Task: estimate the DFT-HSE06 result for LiAg2VS3Se (space group Cm).
Answer: hole effective mass m_h* harmonically averaged over directions 0.705 mₑ and median optical transition energy E_med 5.583 eV

Task: estimate the r²SCAN+D3(BJ) result for BaMo2F8 (space group Immm, no. 71) (remark: not the ground state; doubtful).
Answer: hole effective mass m_h* harmonically averaged over directions 2.741 mₑ

Q: What does r²SCAN+D3(BJ)-ATM give for Ag2In2GeO6 (space group C2/m, no. 12)?
A: The hole effective mass m_h* harmonically averaged over directions is 1.639 mₑ.

Q: What does DFT-HSE06 give for La2CoPtO6 (space group P21/c) (remark: doubtful)?
A: The hole effective mass m_h* harmonically averaged over directions is 2.422 mₑ.

Q: What does DFT-r2SCAN give for InGa2B2N5 (space group P1, no. 1) (remark: doubtful)?
A: The hole effective mass m_h* harmonically averaged over directions is 1.175 mₑ.

Q: What does DFT-r2SCAN give for Zn4Sn3SiP8 (space group C2, no. 5)?
A: The hole effective mass m_h* harmonically averaged over directions is 0.230 mₑ and the ZnSnP2–ZnSiP2 mixing energy (I-42d endmembers as reference) is 14.19 meV/atom.

Q: What does PBEsol+D3(BJ) give for Ga4TeSe2S (space group Pm)?
A: The hole effective mass m_h* harmonically averaged over directions is 0.293 mₑ.

Task: estimate the DFT-PBEsol result for BaSrCa2Zr2Ti2O12 (space group R3m).
Answer: hole effective mass m_h* harmonically averaged over directions 1.369 mₑ

Q: What does DFT-r2SCAN give for RbPt2Se2S (space group C2/m, no. 12)?
A: The hole effective mass m_h* harmonically averaged over directions is 1.040 mₑ and the RbPt2Se3–RbPt2S3 mixing energy (R-3m endmembers as reference) is 2.001 meV/atom.

Task: estimate the rMS-RPBEl result for In2SnBr2I2 (space group C2/m) (remark: doubtful).
Answer: hole effective mass m_h* harmonically averaged over directions 0.662 mₑ

Task: estimate the r²SCAN+D3(BJ)+SOC result for Mg2CdHgTe4 (space group P3m1, no. 156).
Answer: hole effective mass m_h* harmonically averaged over directions 0.174 mₑ

Task: estimate the DFT-r2SCAN result for LaY3Lu4O12 (space group Pm, no. 6).
Answer: hole effective mass m_h* harmonically averaged over directions 1.074 mₑ and median optical transition energy E_med 9.207 eV